Calculated properties

Calculations on ScZn₃Rb₂F₁₂ (R-3m) with r2SCAN yield a mean Bader basin volume V_Bader of Rb of 30.5 Å^3, a mean Bader basin volume V_Bader of Zn of 7.8 Å^3, a mean Bader basin volume V_Bader of Sc of 8.1 Å^3 and a mean Bader basin volume V_Bader of F of 15.4 Å^3.
With r2SCAN, we obtain for Au₂La₆C (P2₁/c) a mean Bader basin volume V_Bader of La of 29.1 Å^3, a mean Bader basin volume V_Bader of Au of 38.7 Å^3 and a mean Bader basin volume V_Bader of C of 17.8 Å^3.
Calculations on GaAu₅Pd₆ (Immm) with r2SCAN yield a mean Bader basin volume V_Bader of Pd of 15.3 Å^3, a mean Bader basin volume V_Bader of Au of 17.6 Å^3 and a mean Bader basin volume V_Bader of Ga of 11.4 Å^3.
With r2SCAN, we obtain for ZnAuPd (I4mm) a mean Bader basin volume V_Bader of Pd of 16.2 Å^3, a mean Bader basin volume V_Bader of Au of 18.6 Å^3 and a mean Bader basin volume V_Bader of Zn of 10.8 Å^3.
With r2SCAN, we obtain for Cu3PS4 (Pmn21) a mean Bader basin volume V_Bader of Cu of 13.3 Å^3, a mean Bader basin volume V_Bader of P of 11.5 Å^3 and a mean Bader basin volume V_Bader of S of 21.4 Å^3.
With r2SCAN, we obtain for InAu₂Sc₂ (P4/mbm) a mean Bader basin volume V_Bader of Sc of 11.2 Å^3, a mean Bader basin volume V_Bader of Au of 26.9 Å^3 and a mean Bader basin volume V_Bader of In of 25.1 Å^3.
Calculations on Rh₃CuO₆ (Cmmm) with r²SCAN+U yield a mean Bader basin volume V_Bader of Cu of 10.3 Å^3, a mean Bader basin volume V_Bader of Rh of 12.3 Å^3 and a mean Bader basin volume V_Bader of O of 10.3 Å^3.
With r2SCAN, we obtain for W₁₄VTa (Cmmm) a mean Bader basin volume V_Bader of Ta of 13.9 Å^3, a mean Bader basin volume V_Bader of V of 10.3 Å^3 and a mean Bader basin volume V_Bader of W of 16.4 Å^3.